crystal, symmetry, system, functional, remark, result, measured
HfO₄Sr₂, "Pbam, #55", -, PBEsol, -, volume 14.6 Å³/atom, -
ordered W₀.₈Mo₀.₂N, "P-6m2, #187", -, PBEsol, -, formation energy -0.33 eV/atom, -
Ga2AlNP2, I-4m2, -3% uniaxial strain along [001], r2SCAN+rVV10, -, volume 16.8 Å³/atom, -
MgCd2SeTe2, Cm, at 8 GPa, PBEsol, without LO-TO splitting, highest zone-center phonon frequency 352 cm-1, -
F₆GeHg, "R-3, #148", -, vdW-DF2, -, volume 14.3 Å³/atom, -
Bi₂O₆SnZn, "R3, #146", -, HSE06, -, calculated band gap 4.27 eV, -
ordered W₀.₅Mo₀.₅S₁.₅Se₀.₅, "P3m1, #156", "uniaxially strained by +3.6% along [0001], zero transverse strain", MGGAC, -, calculated band gap 0.77 eV, -
ordered AlP₀.₂₅As₀.₇₅, "Pm, #6", -, optPBE-vdW, -, formation energy -0.59 eV/atom, -
Ba2TlVO6, Fm-3m, -, PBEsol, -, volume 13.8 Å³/atom, -
ordered Ba₀.₅Sr₀.₅Au₂AgZn₂, "C2/m, #12", 1.5 GPa, PBEsol, -, density of states within about 0.4 eV of the Fermi level 0.356 states/eV per atom, -
AsMg₄N₆P, "Cm, #8", -, PBEsol, without LO-TO splitting, highest zone-center phonon frequency 955 cm-1, -
BaCuGa, "P4/nmm, #129", -, optB88-vdW, doubtful: it includes the strain energy of another functional's geometry, formation energy -0.29 eV/atom, -
AgAlTe₂, "P3m1, #156", -, HSE06, -, calculated smallest direct gap 1.156 eV; hole mass (harmonic mean over directions) 0.339 m_e, "AgAlTe2 (chalcopyrite, I-42d): band gap 2.35 eV"
Mg5PdAl, P4/mmm, on the lattice of Mg5PdIn, PBEsol, -, density of states within about 0.2 eV of the Fermi level 0.345 states/eV per atom, -
Zn4SSe2Te, P-4m2, -, PET-MAD-S 1.6 (machine-learned potential), -, elastic constant C44 40.92 GPa; Poisson's ratio (Hill average) 0.283; longitudinal speed of sound in a polycrystal 4.407 km/s; transverse speed of sound in a polycrystal 2.423 km/s; elastic Debye temperature 281.7 K, -
Cu₂HgSe₄Si, "I-42m, #121", -1.5% equibiaxial strain in (001), r2SCAN, -, lowest optical phonon at the zone centre (negative if imaginary) 35.34 cm⁻¹, -
BaLa2ZnSe5, I4/mcm, on the lattice of BaLa2ZnS5, B3LYP, -, calculated band gap 1.98 eV, -
HfPtZn₄, "P6/mmm, #191", -, OFR2, -, density of states within about 0.2 eV of the Fermi level 0.263 states/eV per atom, -
H₄PtSr, "Immm, #71", -, OFR2, -, calculated band gap 1.70 eV, -
AgCu, "P4/nmm, #129", -, vdW-DF3-opt1, -, formation energy 0.06 eV/atom, -
Co₅Rh, "P4/mmm, #123", -, AM05, doubtful: it includes the strain energy of another functional's geometry, formation energy 0.08 eV/atom, -
HHfIO, "R-3m, #166", -, rVV10, -, formation energy -1.76 eV/atom, -
BeO, "I4/m, #87", "under biaxial strain of +4.5% in the (001) plane, other dimensions fixed", PET-MAD-S 1.6+D3(BJ) (machine-learned potential), -, "energy relative to the unstrained cell 40.26 meV/atom; mean in-plane stress, positive in tension 16.47 GPa", -
La2PdZnAs2O2, P-4m2, +0.8% biaxial strain in the (110) plane, HSE06, -, calculated band gap 0.00 eV, -